At the r2SCAN meta-GGA level, As on one Si site paired with F displaced from the center of a second, vacant Si site in NiSi (nickel monosilicide) [Pnma] (MnP-type structure, 96-site supercell, pair separation 3.22 Å (ideal site separation 3.80 Å), 2 shared host neighbours, F coordinated by 3 Ni) shows a shortest F-Ni distance of 2.01 Å and a displacement of F off the lattice site of 0.63 Å.